First-principles data

Calculations on the reaction MoOCl4 → MoOCl3* + Cl* (dissociative adsorption) on clean ruthenium (0001) surface (1.01 nm² cell) with r²SCAN+rVV10 (remark: not checked against measurements) yield a reaction energy relative to the separated reactants, product at the best site found of -5.84 eV.

Calculations on the reaction O-[C8H11O2Si]* + MoCl5 → O-MoCl4* + [C8H11O2Si]Cl at a full inhibitor layer of trimethoxy(phenyl)silane (bound by SiPh(OMe)3 + H* → SiC8H11O2* + CH4O; 2.1 per nm²) on amorphous SiO2 with 4.1 OH per 100 Å² of surface (1.45 nm² cell) with HSE06-D3(BJ)//r²SCAN+rVV10 (remark: not checked against measurements; one patch of a glass that a learned potential made; the slab has a lower form) yield a reaction energy from the separated reactants to the adsorbed products of -0.54 eV and an overall energy change of reaction from isolated reactants to isolated products of 0.25 eV.